Relaxed structures from a DFT study of Al on Ga's site at the As core of the 90° Shockley partial in GaAs (F-43m)

They can include metastable forms and reference structures, such as a clean host or a free molecule. Learned potentials proposed many of the starting structures, and made any amorphous part.

The defect in the dipole's cell (AlAs288Ga287, charge -2), relaxed in r2SCAN:
576
Lattice="19.6274 -19.6999 0.0151 21.968 19.6999 -0.0305 0 0 16.0337" pbc="T T T"
Ga 22.715 -15.994 0.011
As 22.62 -13.536 0.01
Ga 17.99 -12.713 0.01
Ga 24.901 -12.673 0.004
As 10.973 -10.265 0.017
As 17.964 -10.253 0.01
As 24.877 -10.231 0.005
Ga 20.285 -9.434 0.009
As 20.322 -6.978 0.013
As 27.202 -6.983 0.009
Ga 29.506 -6.191 0.024
Ga 8.594 -6.116 0.015
Ga 15.699 -6.144 0.003
Ga 22.64 -6.149 0.01
As 8.502 -3.658 0.017
As 15.829 -3.687 0.001
As 22.758 -3.695 0.015
As 29.554 -3.748 0.03
Ga 3.81 -2.864 0.012
Ga 18.19 -2.872 0.008
Ga 25.075 -2.856 0.002
As 18.53 -0.428 0.008
As 25.39 -0.413 0.001
Ga 1.117 0.416 0.023
Ga 20.852 0.418 -0.004
As 28.13 2.826 0.004
As 35.43 2.814 -0.006
As 21.14 2.868 0.006
As 14.357 3 -0.005
Ga 30.54 3.573 0.046
Ga 16.641 3.747 0.005
Ga 23.475 3.7 0.005
Ga 37.734 3.703 -0.02
As 30.587 6.077 0.017
As 16.711 6.181 0.006
As 23.582 6.159 0.003
Ga 32.921 6.937 -0.012
Ga 19.004 6.99 0
Ga 25.913 6.976 0.007
As 12.13 9.419 -0.016
As 19.023 9.437 -0.002
As 25.945 9.439 -0.001
Ga 14.429 10.211 0.017
Ga 21.32 10.264 -0.008
Ga 28.273 10.259 0.004
As 14.404 12.646 0.045
As 21.281 12.718 -0.016
As 28.246 12.725 -0.01
Ga 16.686 13.472 -0.018
Ga 23.582 13.544 -0.016
As 23.475 15.998 -0.026
Ga 18.848 16.798 -0.025
As 3.456 -0.413 0.08
Ga 7.907 0.401 0.059
Ga 31.861 -3.028 0.175
Ga 13.885 0.618 0.275
As 32.358 -0.634 0.638
Ga 11.642 0.611 1.308
As 34.677 -0.61 1.709
Ga 12.176 -6.052 1.944
As 12.239 -3.568 1.855
As 10.966 2.933 1.899
Ga 8.7 7.017 1.949
As 16.976 -16.819 2.003
Ga 19.277 -15.986 2.013
As 19.164 -13.533 2.012
As 26.042 -13.503 1.992
Ga 14.457 -12.754 2.012
Ga 21.47 -12.713 2.012
As 14.459 -10.268 2.008
As 21.437 -10.259 2.011
As 28.304 -10.254 1.993
Ga 30.615 -9.503 2.004
Ga 9.813 -9.394 2.024
Ga 16.794 -9.438 2.016
Ga 23.739 -9.428 2.013
As 30.607 -7.081 2.01
As 16.836 -6.969 2.023
As 23.768 -6.978 2.013
As 9.827 -6.899 2.014
Ga 19.174 -6.155 2.019
Ga 26.074 -6.163 2.009
As 5.026 -3.668 2.024
As 19.299 -3.696 2.028
As 26.161 -3.711 2.009
Ga 35.098 -3.02 1.983
Ga 21.637 -2.86 2.017
Ga 28.467 -2.913 2.022
Ga 14.683 -2.811 1.985
As 28.702 -0.455 1.959
As 21.925 -0.41 2.023
Ga 17.498 0.405 2.04
Ga 24.265 0.431 1.991
Ga 39.294 0.43 1.97
As 4.234 2.874 2
As 17.715 2.862 2.009
As 24.618 2.876 2.013
Ga 34.133 3.556 1.99
Ga 20.019 3.694 2.013
Ga 26.996 3.675 2.013
Ga 6.487 3.757 1.963
Ga 13.209 3.821 1.973
As 27.077 6.145 2.013
As 34.088 6.064 1.987
As 13.268 6.24 2.003
As 20.127 6.151 2.006
Ga 29.431 6.934 2.026
Ga 15.575 6.981 2.009
Ga 22.436 6.985 2.007
As 15.582 9.415 2.015
As 22.472 9.444 2
As 29.46 9.427 2.007
Ga 17.871 10.239 2.004
Ga 24.786 10.273 2.001
As 17.834 12.684 1.995
As 24.761 12.734 1.993
Ga 20.117 13.522 1.99
Ga 27.079 13.571 1.997
As 20.012 15.973 1.975
Ga 22.288 16.815 1.977
As 21.977 19.273 1.987
Ga 32.896 -6.305 2.095
Ga 7.346 -2.79 2.064
As 15.207 -0.401 2.066
Ga 4.651 0.426 2.068
As 31.682 2.749 2.101
As 32.858 -3.882 2.196
As 7.034 -0.335 2.206
Ga 30.974 0.364 2.379
As 11.754 -0.36 3.638
Ga 35.699 0.401 3.828
Ga 11.191 -2.749 3.916
As 38.09 -0.43 3.899
Ga 9.854 3.805 3.928
As 9.843 6.236 3.946
As 20.434 -16.824 4.017
Ga 22.725 -15.994 4.023
As 15.669 -13.547 4.011
As 22.614 -13.543 4.017
Ga 17.99 -12.722 4.014
Ga 24.905 -12.718 4.012
As 10.977 -10.265 4.022
As 17.967 -10.262 4.015
As 24.862 -10.273 4.013
Ga 27.159 -9.473 4.003
Ga 13.299 -9.392 4.004
Ga 20.286 -9.441 4.016
As 20.326 -6.984 4.018
As 27.156 -7.042 4.013
As 13.321 -6.901 3.985
Ga 29.467 -6.329 4.013
Ga 22.64 -6.152 4.016
Ga 15.678 -6.112 4.026
Ga 8.673 -6.001 4.026
As 29.45 -3.918 4.006
As 36.237 -3.766 4.005
As 22.757 -3.698 4.018
As 15.774 -3.645 4.038
As 8.7 -3.492 4.032
Ga 3.786 -2.876 4.018
Ga 18.157 -2.853 4.031
Ga 25.073 -2.872 4.012
As 3.449 -0.42 4.021
As 25.329 -0.418 4.011
Ga 1.131 0.421 4
Ga 27.639 0.392 3.951
As 28.137 2.826 4.037
As 35.408 2.848 3.974
As 14.282 2.87 3.963
As 21.145 2.871 4.02
As 7.57 3 3.993
Ga 16.58 3.675 4.007
Ga 23.478 3.707 4.015
Ga 37.741 3.691 3.969
As 16.683 6.129 4.009
As 23.591 6.169 4.011
Ga 32.932 6.938 4
Ga 12.135 7.019 4.007
Ga 18.981 6.957 4.01
Ga 25.922 6.994 4.01
As 12.128 9.443 4.012
As 19.012 9.41 4.004
As 25.966 9.464 4.004
Ga 14.442 10.187 4.028
Ga 21.309 10.248 4.005
Ga 28.3 10.302 4.003
As 21.274 12.704 3.995
As 28.306 12.788 3.995
Ga 16.689 13.486 4.003
Ga 23.573 13.533 3.994
As 23.459 15.987 3.984
Ga 18.852 16.818 3.967
As 18.501 -0.409 4.096
Ga 14.053 0.395 4.055
Ga 20.843 0.42 4.055
Ga 30.565 3.598 4.104
As 30.589 6.091 4.057
As 14.428 12.611 4.055
Ga 31.67 -3.055 4.194
Ga 8.071 0.611 4.293
As 31.142 -0.65 4.693
Ga 10.308 0.602 5.332
As 28.874 -0.616 5.802
As 34.809 -0.478 5.874
Ga 39.24 0.414 5.929
As 10.937 2.926 5.91
As 16.949 -16.828 6.011
Ga 19.26 -16 6.019
As 19.154 -13.543 6.023
As 26.04 -13.501 6.03
Ga 14.5 -12.708 6.017
Ga 21.462 -12.723 6.023
As 21.428 -10.267 6.023
As 28.306 -10.256 6.008
As 14.481 -10.237 6.006
Ga 30.61 -9.479 6.033
Ga 9.815 -9.394 6.027
Ga 16.812 -9.426 6.018
Ga 23.731 -9.439 6.017
As 30.602 -7.053 6.04
As 16.853 -6.965 6.015
As 23.756 -6.99 6.022
As 9.827 -6.901 6.028
Ga 19.188 -6.153 6.022
Ga 26.064 -6.194 6.021
Ga 12.174 -6.053 6.01
As 5 -3.698 6.014
As 19.317 -3.698 6.021
As 26.13 -3.749 6.024
As 12.228 -3.565 6.01
Ga 28.434 -3.02 5.999
Ga 21.655 -2.864 6.027
Ga 35.078 -2.941 5.989
Ga 7.306 -2.81 6.015
As 21.978 -0.417 6.04
Ga 24.298 0.436 6.033
As 4.228 2.879 6.016
As 17.692 2.861 6.023
As 24.616 2.883 6.024
Ga 13.228 3.716 5.977
Ga 20.01 3.685 6.021
Ga 26.977 3.695 6.015
Ga 34.227 3.677 6.02
Ga 6.493 3.759 6.023
As 20.121 6.145 6.017
As 34.149 6.146 6.002
As 13.253 6.164 5.997
As 27.074 6.161 6.018
Ga 15.557 6.946 6.014
Ga 8.705 7.007 5.968
Ga 22.433 6.976 6.015
Ga 29.418 6.975 6.033
As 15.581 9.382 6.023
As 22.468 9.434 6.01
As 29.453 9.453 6.014
Ga 17.869 10.222 6.007
Ga 24.783 10.259 6.008
As 17.84 12.668 5.998
As 24.751 12.718 5.999
Ga 20.117 13.53 5.995
Ga 27.066 13.548 5.994
As 20.008 15.987 5.978
Ga 22.287 16.827 5.985
As 21.973 19.286 5.965
Ga 32.904 -6.3 6.064
As 32.872 -3.874 6.116
Ga 14.64 -2.782 6.066
As 6.751 -0.4 6.098
Ga 4.471 0.416 6.059
Ga 17.32 0.416 6.094
As 31.902 2.814 6.109
As 14.925 -0.331 6.21
Ga 32.565 0.42 6.336
As 10.197 -0.386 7.641
Ga 10.813 -2.774 7.916
Ga 35.9 0.361 7.887
Ga 9.868 3.775 7.931
As 20.422 -16.826 8.028
Ga 22.713 -15.996 8.03
As 15.671 -13.539 8.026
As 22.618 -13.538 8.028
Ga 17.991 -12.714 8.03
Ga 24.9 -12.675 8.022
As 10.98 -10.253 8.034
As 17.967 -10.252 8.028
As 24.876 -10.232 8.023
Ga 13.312 -9.417 8.015
Ga 20.287 -9.433 8.029
Ga 27.18 -9.428 8.012
As 20.327 -6.975 8.032
As 27.201 -6.984 8.026
As 13.355 -6.943 7.993
Ga 29.508 -6.195 8.043
Ga 8.595 -6.116 8.034
Ga 15.705 -6.139 8.024
Ga 22.647 -6.147 8.032
As 36.229 -3.788 7.982
As 8.502 -3.658 8.035
As 15.835 -3.683 8.021
As 22.772 -3.689 8.034
As 29.561 -3.746 8.036
Ga 3.808 -2.864 8.03
Ga 18.198 -2.868 8.033
Ga 25.098 -2.861 8.035
As 18.544 -0.425 8.037
As 25.505 -0.418 7.969
As 38.217 -0.438 7.966
Ga 1.102 0.415 8.039
Ga 20.874 0.417 8.037
Ga 27.9 0.415 7.968
As 35.431 2.811 8.005
As 7.625 2.882 8.003
As 21.144 2.868 8.028
As 28.186 2.859 7.993
As 14.355 3.001 8.014
Ga 16.639 3.749 8.026
Ga 23.478 3.701 8.031
Ga 37.737 3.697 8.001
As 30.597 6.113 8.025
As 9.836 6.209 7.968
As 16.709 6.183 8.026
As 23.583 6.159 8.024
Ga 12.133 6.989 7.999
Ga 19.002 6.993 8.02
Ga 25.915 6.972 8.027
Ga 32.937 6.953 8.011
As 12.127 9.419 8.013
As 19.021 9.439 8.018
As 25.946 9.436 8.017
Ga 14.437 10.182 8.023
Ga 21.318 10.267 8.011
Ga 28.272 10.261 8.023
As 14.42 12.606 8.04
As 21.279 12.721 8.003
As 28.245 12.727 8.008
Ga 16.688 13.472 7.993
Ga 23.58 13.546 8.003
As 23.472 16.001 7.992
Ga 18.848 16.801 7.984
As 3.446 -0.413 8.095
Ga 7.907 0.4 8.078
Ga 30.591 3.627 8.069
Ga 31.879 -3.03 8.168
Ga 13.883 0.619 8.296
As 32.407 -0.634 8.541
Ga 11.64 0.612 9.326
As 34.687 -0.612 9.766
As 12.24 -3.568 9.872
As 10.965 2.933 9.917
As 16.966 -16.824 10.028
Ga 19.268 -15.989 10.034
As 19.163 -13.535 10.032
As 26.041 -13.501 10.011
Ga 14.459 -12.753 10.032
Ga 21.469 -12.712 10.031
As 14.464 -10.266 10.026
As 21.44 -10.257 10.03
As 28.301 -10.249 10.014
Ga 30.605 -9.485 10.029
Ga 9.816 -9.393 10.045
Ga 16.798 -9.435 10.035
Ga 23.743 -9.422 10.032
As 30.597 -7.06 10.043
As 16.843 -6.965 10.042
As 23.779 -6.971 10.034
As 9.828 -6.898 10.033
Ga 19.183 -6.15 10.039
Ga 12.177 -6.051 9.962
Ga 26.086 -6.15 10.032
As 5.024 -3.668 10.042
As 19.318 -3.69 10.047
As 26.193 -3.698 10.038
Ga 35.092 -3.027 9.998
Ga 21.663 -2.855 10.043
Ga 14.684 -2.809 10.002
As 28.793 -0.451 10.041
As 22.01 -0.409 10.036
Ga 24.392 0.415 10.022
Ga 39.263 0.42 9.997
As 4.232 2.875 10.018
As 17.715 2.866 10.029
As 24.646 2.87 10.024
Ga 34.128 3.549 10.011
Ga 20.02 3.698 10.032
Ga 27.022 3.655 10.039
Ga 6.486 3.758 9.981
Ga 13.208 3.823 9.991
As 27.091 6.132 10.023
As 34.095 6.062 10.005
As 13.267 6.241 10.023
As 20.127 6.154 10.024
Ga 29.439 6.94 10.048
Ga 8.698 7.02 9.969
Ga 15.573 6.985 10.03
Ga 22.437 6.986 10.026
As 15.58 9.417 10.038
As 22.471 9.445 10.018
As 29.461 9.431 10.024
Ga 17.867 10.247 10.021
Ga 24.786 10.272 10.018
As 17.826 12.693 10.016
As 24.759 12.734 10.01
Ga 20.11 13.528 10.007
Ga 27.077 13.571 10.016
As 20.001 15.978 9.994
Ga 22.278 16.817 9.994
As 21.957 19.274 10
Ga 32.907 -6.348 10.072
Ga 28.509 -2.903 10.054
Ga 7.343 -2.79 10.082
As 15.207 -0.399 10.083
Ga 4.645 0.425 10.084
Ga 17.498 0.408 10.059
As 31.688 2.774 10.096
As 32.881 -3.954 10.151
As 7.03 -0.335 10.222
Ga 31.072 0.367 10.286
As 11.752 -0.36 11.655
Ga 11.19 -2.75 11.932
As 38.088 -0.429 11.949
Ga 35.662 0.353 11.915
Ga 9.854 3.808 11.945
As 20.433 -16.822 12.035
Ga 22.724 -15.989 12.04
As 15.662 -13.558 12.031
As 22.619 -13.536 12.035
Ga 17.984 -12.726 12.034
Ga 24.91 -12.705 12.029
As 10.979 -10.269 12.041
As 17.968 -10.263 12.033
As 24.876 -10.255 12.032
Ga 13.299 -9.393 12.022
Ga 20.288 -9.438 12.034
Ga 27.171 -9.437 12.023
As 20.336 -6.98 12.036
As 27.187 -6.999 12.036
As 13.322 -6.901 12.002
Ga 29.486 -6.214 12.045
Ga 15.679 -6.111 12.042
Ga 22.653 -6.142 12.038
Ga 8.672 -6.002 12.043
As 36.224 -3.753 12.035
As 22.79 -3.689 12.04
As 8.699 -3.493 12.048
Ga 3.781 -2.876 12.034
Ga 18.163 -2.851 12.043
As 3.442 -0.42 12.035
Ga 1.122 0.421 12.013
As 35.383 2.817 12.004
As 14.282 2.87 11.979
As 21.155 2.87 12.03
As 7.57 3.002 12.01
Ga 16.579 3.681 12.025
Ga 23.493 3.698 12.03
Ga 37.713 3.675 11.994
As 16.68 6.135 12.031
As 9.843 6.239 11.963
As 23.596 6.163 12.023
Ga 32.934 6.931 12.02
Ga 12.134 7.026 12.024
Ga 18.98 6.962 12.026
Ga 25.929 6.985 12.023
As 19.009 9.415 12.021
As 12.127 9.451 12.029
As 25.969 9.457 12.017
Ga 21.306 10.252 12.021
Ga 28.301 10.299 12.022
As 21.269 12.707 12.012
As 28.306 12.785 12.013
Ga 16.678 13.501 12.024
Ga 23.569 13.534 12.01
As 23.453 15.988 12
Ga 18.843 16.826 11.991
As 29.517 -3.788 12.071
As 15.778 -3.644 12.053
Ga 31.787 -2.985 12.119
Ga 25.116 -2.853 12.056
As 32.253 -0.645 12.071
As 18.519 -0.408 12.101
As 25.463 -0.413 12.056
Ga 14.051 0.396 12.07
Ga 20.87 0.417 12.052
As 28.158 2.829 12.066
Ga 30.563 3.595 12.12
As 30.595 6.089 12.071
Ga 14.439 10.203 12.051
As 14.417 12.626 12.075
Ga 27.842 0.364 12.162
Ga 8.07 0.612 12.308
Ga 10.307 0.603 13.347
As 10.937 2.927 13.926
As 16.947 -16.831 14.03
Ga 19.256 -15.999 14.036
As 19.157 -13.54 14.039
As 26.042 -13.497 14.046
Ga 14.479 -12.729 14.032
Ga 21.465 -12.716 14.04
As 14.473 -10.252 14.022
As 21.437 -10.258 14.04
As 28.309 -10.247 14.023
Ga 30.609 -9.458 14.044
Ga 9.815 -9.398 14.043
Ga 16.804 -9.434 14.034
Ga 23.741 -9.42 14.033
As 16.85 -6.971 14.03
As 23.78 -6.968 14.042
As 9.826 -6.904 14.044
Ga 19.186 -6.156 14.036
Ga 12.172 -6.055 14.025
Ga 26.09 -6.142 14.041
As 4.999 -3.698 14.029
As 19.317 -3.701 14.033
As 12.227 -3.566 14.025
Ga 21.656 -2.865 14.036
Ga 35.078 -2.904 14.029
Ga 7.305 -2.81 14.03
As 34.742 -0.464 14.001
As 21.98 -0.419 14.042
Ga 24.306 0.424 14.03
Ga 39.257 0.41 13.952
As 4.23 2.881 14.031
As 17.694 2.861 14.034
As 24.622 2.877 14.039
Ga 34.173 3.618 14.04
Ga 13.229 3.717 13.992
Ga 20.014 3.684 14.029
Ga 26.986 3.697 14.045
Ga 6.494 3.762 14.038
As 20.123 6.144 14.029
As 34.128 6.105 14.023
As 13.254 6.165 14.011
As 27.074 6.161 14.036
Ga 8.707 7.014 13.983
Ga 15.554 6.959 14.035
Ga 22.436 6.973 14.026
As 15.574 9.398 14.049
As 22.468 9.433 14.022
As 29.455 9.444 14.033
Ga 17.866 10.227 14.024
Ga 24.783 10.257 14.02
As 17.834 12.672 14.015
As 24.75 12.716 14.012
Ga 20.111 13.531 14.014
Ga 27.065 13.547 14.01
As 20.003 15.986 13.998
Ga 22.283 16.826 14.004
As 21.986 19.286 13.991
As 30.604 -7.031 14.053
Ga 32.899 -6.258 14.09
As 32.865 -3.838 14.133
As 26.21 -3.695 14.058
Ga 14.639 -2.782 14.079
Ga 28.505 -2.802 14.063
As 6.75 -0.399 14.112
As 29.122 -0.446 14.089
Ga 4.47 0.417 14.071
Ga 17.322 0.416 14.097
As 31.834 2.743 14.121
Ga 29.422 6.961 14.053
As 14.927 -0.332 14.22
Al 32.267 0.28 14.278
As 10.198 -0.385 15.656
Ga 10.813 -2.774 15.931
Ga 27.751 0.367 15.902
Ga 35.942 0.378 15.9
Ga 9.869 3.776 15.946
As 20.426 -16.825 16.042
As 15.669 -13.537 16.04
Ga 13.305 -9.425 16.029
Ga 27.181 -9.426 16.027
As 13.35 -6.949 16.008
As 36.229 -3.793 16.006
As 38.242 -0.439 15.997
As 7.626 2.883 16.018
As 9.838 6.21 15.982
Ga 12.136 6.989 16.011
